Computed values

compound, system, method, remark, ΔH_298 with respect to the isolated reactants [kJ/mol]
reactant complex (RC) for the ligand-exchange reaction SiH3N(CH3)2 + BH3 → SiH4 + BH2N(CH3)2 in the gas phase, singlet, r2SCAN-D4//ωB97X-D3(BJ), not checked against measurements, -136.5
pre-reaction complex of the gas-phase reaction HfI4 + HOSiH2OSiH2OH → Hf(OSiH2OSiH2OH)I3 + HI, singlet; path: proton relay through the neighboring OH; second reactant: a molecular model of a pair of neighbouring silanols; surface modeled: silica, r2SCAN-D4//ωB97X-D3(BJ), not checked against measurements, -98.4
reactant complex of the gas-phase ligand exchange Ir(acac)(CO)2 + Al(CH3)2Cl → IrCl(CO)2 + Al(acac)(CH3)2, singlet; acac: acetylacetonate, PW6B95-D3(BJ)//ωB97X-D3(BJ), not checked against measurements, -65.7
exit-channel complex of the gas-phase TiI4 + SiH3 → TiI3 + SiH3I abstraction, doublet, PBE0-D3(BJ)//ωB97X-D3(BJ), not checked against measurements, -132.9
reactant complex (RC) for the ligand-exchange reaction PtCl2(CO)2 + Al(CH3)3 → Pt(CH3)Cl(CO)2 + Al(CH3)2Cl in the gas phase, singlet, PW6B95-D3(BJ)//ωB97X-D3(BJ), not checked against measurements, -46.8
entrance-channel complex of the gas-phase TiCl4 + H → TiCl3 + HCl abstraction, doublet, r2SCAN-D4//ωB97X-D3(BJ), not checked against measurements, -1.9
the product complex of the gas-phase protolysis Ni(CH2CHCH2)2 + HCl → Ni(CH2CHCH2)Cl + CH3CHCH2, singlet, PBE0-D3(BJ)//ωB97X-D3(BJ), not checked against measurements, -109.0
the reactant complex of the gas-phase ligand exchange Ti(CH3)Cl3 + BH3 → TiH(CH3)Cl2 + BH2Cl, singlet, r2SCAN-D4//ωB97X-D3(BJ), not checked against measurements, -151.8
reactant complex of the gas-phase abstraction Ti(N(CH3)2)3Cp + H → Ti(CH3NCH2)(N(CH3)2)2Cp + H2, doublet, PBE0-D3(BJ)//ωB97X-D3(BJ), not checked against measurements, -0.8
an intermediate of the gas-phase ligand exchange SiF4 + AlH(CH3)2 → SiHF3 + Al(CH3)2F, "singlet, with both the old and the new bonds", PW6B95-D3(BJ)//ωB97X-D3(BJ), not checked against measurements, -28.6
intermediate in the gas-phase ligand-exchange reaction ZrCl4 + AlH3 → ZrHCl3 + AlH2Cl, "singlet, with both the old and the new bonds", PW6B95-D3(BJ)//ωB97X-D3(BJ), not checked against measurements, -111.2
intermediate in the insertion reaction AlH(CH3)2 + SiF2 → Al(SiHF2)(CH3)2 in the gas phase, "singlet, with both the old and the new bonds, off the path", ωB97M-V//ωB97X-D3(BJ), not checked against measurements, -92.4
encounter complex of Ru(CO)3 and NH3 en route to the oxidative-addition product RuH(NH2)(CO)3 in the gas phase, singlet, PW6B95-D3(BJ)//ωB97X-D3(BJ), not checked against measurements, -138.9
product complex of the gas-phase ligand exchange Ti(CH3CH(CH3)O)4 + AlH3 → TiH(CH3CH(CH3)O)3 + AlH2(CH3CH(CH3)O), singlet, r2SCAN-D4//ωB97X-D3(BJ), not checked against measurements, -167.4
reactant complex of the gas-phase ligand exchange Co(acac)2 + BH3 → CoH(acac) + BH2OC(CH3)(CHC(CH3)(O)), quartet; acac: acetylacetonate, PBE0-D3(BJ)//ωB97X-D3(BJ), not checked against measurements, -94.3
reactant complex of the gas-phase reaction MoCp2 + Si(NH2)4 → MoH(NHSi(NH2)3)Cp2, triplet; second reactant: a molecular model of an amino group; surface modeled: silicon nitride, PBE0-D3(BJ)//ωB97X-D3(BJ), not checked against measurements, -24.6
the reactant complex of the gas-phase ligand exchange AlH(CH3)2 + AlH3 → AlH2(CH3) + AlH2(CH3), singlet, ωB97M-V//ωB97X-D3(BJ), not checked against measurements, -140.9
post-reaction complex of the ligand exchange InCl3 + Al(CH3)3 → In(CH3)Cl2 + Al(CH3)2Cl in the gas phase, singlet, PW6B95-D3(BJ)//ωB97X-D3(BJ), not checked against measurements, -196.0
intermediate in the insertion reaction AlF3 + SiH2 → Al(SiH2F)F2 in the gas phase, "singlet, with both the old and the new bonds", ωB97M-V//ωB97X-D3(BJ), not checked against measurements, -129.2
reactant complex (RC) for the ligand-exchange reaction TaF5 + SiH(CH3)3 → TaHF4 + SiF(CH3)3 in the gas phase, singlet, PW6B95-D3(BJ)//ωB97X-D3(BJ), not checked against measurements, -46.7
post-reaction complex of the ligand exchange IrF6 + TiCl4 → IrClF5 + TiCl3F in the gas phase, quartet, r2SCAN-D4//ωB97X-D3(BJ), not checked against measurements; strong spin-orbit coupling is left out, -46.9
reactant complex (RC) for the ligand-exchange reaction MoCl5 + AlH(CH3)2 → MoHCl4 + Al(CH3)2Cl in the gas phase, doublet, PBE0-D3(BJ)//ωB97X-D3(BJ), not checked against measurements, -45.5
reactant complex of the gas-phase abstraction Ni(acac)2 + CH3 → Ni(CH3C(O)CHC(CH2)O)(acac) + CH4, quartet; acac: acetylacetonate, PBE0-D3(BJ)//ωB97X-D3(BJ), not checked against measurements; a ground state's spin is unsure, -8.2
reactant complex of the gas-phase ligand exchange RhCp(CO)2 + Al(CH3)3 → Rh(CH3)(CO)2 + Al(CH3)2Cp, singlet, r2SCAN-D4//ωB97X-D3(BJ), not checked against measurements, -51.1
pre-reaction complex of the gas-phase reaction MoO2Br2 + Si(NH2)(OSiH3)3 → MoO2(NH2)Br + SiBr(OSiH3)3, singlet; second reactant: a molecular model of an amino group on oxide; surface modeled: silicon oxynitride, r2SCAN-D4//ωB97X-D3(BJ), not checked against measurements, -64.5
product complex of the gas-phase abstraction WH2Cp2 + Cl → WHCp2 + HCl, doublet, ωB97M-V//ωB97X-D3(BJ), not checked against measurements; strong spin-orbit coupling is left out, -161.8
encounter complex of PtCl2(CO) and H2O en route to the oxidative-addition product PtH(OH)Cl2(CO) in the gas phase, singlet, PBE0-D3(BJ)//ωB97X-D3(BJ), not checked against measurements, -130.3
reactant complex of the gas-phase oxidative addition Ru(dmbd)(CO)2 + HI → RuH(dmbd)I(CO)2, "singlet; dmbd: 2,3-dimethylbutadiene", PW6B95-D3(BJ)//ωB97X-D3(BJ), not checked against measurements, -62.5
pre-reaction complex of the gas-phase reaction SiCl3(CH2CH2CH3) + Si(O)(OSiH3)3 → SiCl3(CH2CHCH3) + Si(OH)(OSiH3)3, "doublet; second reactant: a molecular model of a non-bridging oxygen, which is an Si-O radical; surface modeled: silica", ωB97M-V//ωB97X-D3(BJ), not checked against measurements, -26.7
product complex of the gas-phase protolysis InCp + HCOOH → In(HCOO) + CpH, singlet, PW6B95-D3(BJ)//ωB97X-D3(BJ), not checked against measurements, -24.0
the product complex of the gas-phase ligand exchange Ni(acac)2 + AlH3 → NiH(acac) + AlH2(acac), triplet; acac: acetylacetonate, PW6B95-D3(BJ)//ωB97X-D3(BJ), not checked against measurements; a ground state's spin is unsure, -180.8
pre-reactive complex of the abstraction WCl5 + CH3 → WCl4 + CH3Cl in the gas phase, triplet, r2SCAN-D4//ωB97X-D3(BJ), not checked against measurements; strong spin-orbit coupling is left out, -16.4